{"compound": "Sr3SeCl4", "space_group": "R-3m", "method": "DFT (PBE)", "theoretical density [g/cm^3]": 3.37, "energy relative to competing phases [meV atom⁻¹]": 26, "cohesive energy [eV atom⁻¹]": 4.04}
{"compound": "trigonal K2TeO3 (potassium tellurite)", "space_group": "P-3, #147", "method": "r2SCAN+rVV10", "theoretical density [g/cm^3]": 3.60, "energy relative to competing phases [meV atom⁻¹]": 7, "cohesive energy [eV atom⁻¹]": 3.82}
{"compound": "tetragonal OsO2 (osmium dioxide)", "space_group": "I4/m, #87", "method": "DFT (r2SCAN)", "theoretical density [g/cm^3]": 10.79, "energy relative to competing phases [meV atom⁻¹]": 106, "cohesive energy [eV atom⁻¹]": 5.54, "lab value": "OsO2 (P42/mnm): cohesive energy 5.47 eV per atom (heats of formation); OsO2 (tetragonal, P42/mnm): density 11.4 g/cm³ (298 K)"}
{"compound": "orthorhombic Cr2MnB4", "space_group": "Immm, #71", "method": "DFT (r2SCAN)", "theoretical density [g/cm^3]": 5.86, "energy relative to competing phases [meV atom⁻¹]": 76, "cohesive energy [eV atom⁻¹]": 5.33, "density of states at the Fermi energy [per eV per atom]": 0.41}
{"compound": "trigonal Co2PdF6", "space_group": "P-31m, #162", "method": "r2SCAN+U", "theoretical density [g/cm^3]": 5.07, "energy relative to competing phases [meV atom⁻¹]": 18}
{"compound": "orthorhombic Ta5MoB4", "space_group": "Pmmm, #47", "method": "DFT (PBE)", "theoretical density [g/cm^3]": 13.80, "energy relative to competing phases [meV atom⁻¹]": 30, "cohesive energy [eV atom⁻¹]": 7.86, "density of states at the Fermi energy [per eV per atom]": 0.23}
{"compound": "triclinic CsPbO(CO3)", "space_group": "P1, #1", "method": "r2SCAN+rVV10", "theoretical density [g/cm^3]": 5.79, "energy relative to competing phases [meV atom⁻¹]": 59, "cohesive energy [eV atom⁻¹]": 4.83}
{"compound": "rhombohedral W3Te2Br2", "space_group": "R3, #146", "method": "r2SCAN+D4", "theoretical density [g/cm^3]": 9.05, "energy relative to competing phases [meV atom⁻¹]": 172}